DFT results

transition-state theory on r2SCAN+rVV10 run on clean Ge(001) 2×1, reaction AsH3(g) → AsH2* + H* (dissociative adsorption) at the two atoms of one dimer (bare Ge and bare Ge), surface supercell of 2.56 nm² (remark: this method missed its lab check on barriers) finished: log10 of the reaction rate per free site in s⁻¹ from the gas at 1 Torr and 300 °C = 3.1, log10 of the reaction rate per free site in s⁻¹ from the gas at 1 Torr and 400 °C = 3.0, log10 of the reaction rate per free site in s⁻¹ from the gas at 1 Torr and 500 °C = 2.9, log₁₀ of the first-order rate constant for reaction from the adsorbed state, in s⁻¹, at 300 °C = 6.9, log₁₀ of the first-order rate constant for reaction from the adsorbed state, in s⁻¹, at 400 °C = 7.7, log₁₀ of the first-order rate constant for reaction from the adsorbed state, in s⁻¹, at 500 °C = 8.3
LAK + Landauer transport run on asymmetric 45.0° grain boundary (4 -4 1)/(-1 -14 10) (Σ99) in bcc Mo (remark: the same calculation in r2SCAN missed its lab check) finished: Sharvin-corrected specific resistance = 0.994 fΩ m², electron reflection coefficient R (mean), (4 -4 1) side incidence = 52.9 %, electron reflection coefficient R (mean), (-1 -14 10) side incidence = 53.2 %, Landauer G/A = 0.5338 ×10¹⁵ S/m²
r2SCAN+rVV10//rev-vdW-DF2 run on reaction Hf(N(CH3)2)2N* + H* → Hf(N(CH3)2)N* + HN(CH3)2* on Hf/N-terminated HfN(100) (remark: this method puts whole depositions too far uphill; the program warned about an electronic state) finished: reaction energy for separately adsorbed reactants and products = 1.78 eV
harmonic transition-state theory on optB88-vdW//rev-vdW-DF2 run on reaction HI* + O* → OH* + I* on Ni/Si-terminated NiSi(010) (axes b < a < c) (remark: the same calculation in rev-vdW-DF2 missed its lab check on barriers; a lower minimum lies just before the saddle) finished: log10 of the forward reaction rate per site in s⁻¹ at unit coverages and 200 °C = 11.3, log10 of the forward reaction rate per site in s⁻¹ at unit coverages and 300 °C = 11.5, log10 of the forward reaction rate per site in s⁻¹ at unit coverages and 400 °C = 11.6
r2SCAN+rVV10 run on Li/Al co-substituted wurtzite ZnO with cation-site fractions of 8.33% Li and 8.33% Al, cell and ions relaxed to zero stress, single Zn40Li4Al4O48 SQS cell (remark: this method missed its lab check) finished: optical dielectric constant normal to the c-axis = 4.02, ε∞ parallel to c = 4.08
r2SCAN+rVV10//rev-vdW-DF2 run on SiFI adsorbed on the Co/Si-terminated CoSi(100) surface (remark: the same calculation in rev-vdW-DF2 missed its lab check; the slab's lower magnetic state isn't used) finished: formation energy (gas-phase reference states: HF, SiH4, HI, H2) = -3.57 eV
scalar-relativistic ωB97M-V run on isolated neutral Ne–Mg atom pair, ΔE = E_pair − ΣE_atom, lowest electronic state identified (remark: not checked against measurements) finished: pair potential V(r) at r = 1.4 Å = 5.073 eV, pair potential V(r) at r = 1.5 Å = 3.411 eV, pair potential V(r) at r = 1.6 Å = 2.383 eV, pair potential V(r) at r = 1.8 Å = 1.299 eV, pair potential V(r) at r = 2 Å = 0.785 eV, pair potential V(r) at r = 2.2 Å = 0.493 eV
ωB97M-V/C-PCM//B3LYP-D4 run on Ga–P oxidation reaction between HO2⁻ and the Ga(OH)2(H2O)–PH2 molecular cluster model of GaP in aqueous solution, stepwise oxidation mechanism, 3 additional explicit waters, etchant concentration 1 mol/L (remark: this method missed its lab check; B3LYP-D4 and ωB97M-V disagree, so the saddle may be misplaced; probably too high, as this functional overestimates saddles with a long O-O bond; the metal has fewer neighbors than in many solids, so may react far more easily than its film; the metal may hold too few waters; ωB97M-V's barriers on metals are below measured ones) finished: Gibbs free energy barrier at 25 °C (largest rise from the reactants or any preceding minimum) = 112.5 kJ mol⁻¹, log10(k_Eyring/s⁻¹) per bond at 25 °C with 1 mol/L etchant = -6.9
DFT (r2SCAN) run on O-vacancy defect near the interface of an amorphous Al2O3 film on amorphous InGaZn4O7, 2.1 Å into the amorphous Al2O3 from interface 2, total charge +1, reaction: H in the O vacancy → the vacancy + H on a nearby anion (remark: one path at one site in one model; not checked against measurements) finished: activation energy for the reverse reaction, Ea,r = 1.06 eV
optB88-vdW//rev-vdW-DF2 run on decomposition of Al(CH3CH(CH2)CH3)2* to Al(CH3CH(CH2)CH3)* and CH3CH(CH2)CH3* on the Al/Ir-terminated (110) surface of IrAl (remark: this method puts whole depositions too far uphill) finished: reaction energy for separately adsorbed reactants and products = -0.19 eV
optB88-vdW//rev-vdW-DF2 run on reaction Ti(N(CH3)2)2(NH)Cl2* → Ti(N(CH3)2)2(NH)Cl* + Cl* on N/Ti-terminated TiN(100) (remark: this method puts whole depositions too far uphill) finished: reaction energy for separately adsorbed reactants and products = -0.23 eV
HSE06 on r2SCAN geometries run on a-InGaZnO (In:Ga:Zn = 2:2:1), In atom (bonded to 6 O; 3.65 Å from the defect) at interstitial H (charge -1; as a hydroxyl; nearest metals In at 2.6 Å, In at 2.6 Å, In at 2.7 Å, Ga at 2.8 Å and In at 2.8 Å) (remark: such values missed their lab check, which had only other elements; a learned potential made the glass; it may ionize in a larger cell; metals trap two of the electrons, and in HSE06 such forms are almost never as stable as charge +1) finished: C_Q (e²qQ/h) of ¹¹⁵In = 219 MHz